| compound | space group | functional | result |
|---|---|---|---|
| Rh3Pd2B2 | #12 | r²SCAN | energy of formation -0.24 eV per atom |
| Zr3Sn | #63 | r²SCAN | field gradient Vzz (Sn) -2.26 ×10²¹ V/m²; field gradient's asymmetry (Sn) 0.58 |
| TaCoRhGa | #216 | r²SCAN | mean Bader basin volume (Ta) 13.3 Å³; mean Bader basin volume (Co) 12.6 Å³; mean Bader basin volume (Rh) 17.9 Å³; mean Bader basin volume (Ga) 12.7 Å³ |
| Rb3Ag2UCl9 | #12 | r²SCAN+U shifted to the HSE06 gap | calculated onset above band gap 0.10 eV; onset of direct absorption at 10 per μm 4.82 eV; direct absorption at 589 nm 0.00 per μm; efficiency of an ideal solar cell 0.5 μm thick by direct absorption 16.1 % |
| BaZrH2Cl8 | #2 | r²SCAN+rVV10 | calculated band gap 3.74 eV |
| YbGa2Ge3 | #36 | r²SCAN | unscreened plasma energy of free electrons 1.22 eV; least unscreened plasma energy over polarisations 0.76 eV; lowest plasmon 14.89 eV; sunlight absorbed by an opaque piece 53 %; daylight through a 10 nm film 20 %; width of hyperbolic range 0.00 eV |
| BaMg(SeO4)2 | #148 | HSE06 | calculated band gap 5.93 eV |
| YFeTeO6 | #163 | r²SCAN+U | hole mass (in the ab plane) 7.0 m_e; hole mass (along c) 17 m_e |
| VCrGa | #107 | r²SCAN | volume 13.8 Å³ per atom |
| Sr2AgGa3 | Fmmm | r²SCAN | interband ε2 (0.5 eV) 34; interband ε2 (0.75 eV) 44; interband ε2 (1 eV) 42; interband ε2 (1.25 eV) 30; interband ε2 (1.5 eV) 24; interband ε2 (2 eV) 8.0 |
| V6RuGa | #200 | r²SCAN | colour CIELAB (L*) 83; colour CIELAB (a*) 0.00; colour CIELAB (b*) 3; colour CIELAB (C*) 3 |
| manganese gallium selenide (MnGa2Se4) | #111 | r²SCAN+rVV10 | net moment 0.00 μB per atom |